DFT results

formula & space group & system & theory & magnetic moment [Bohr magnetons per atom] \\
\hline
Mn$_{2}$Te$_{3}$ & R$\bar{3}$c & biaxially strained by +1.6% in the (0001) plane, cell otherwise fixed & r2SCAN meta-GGA & 0.00 \\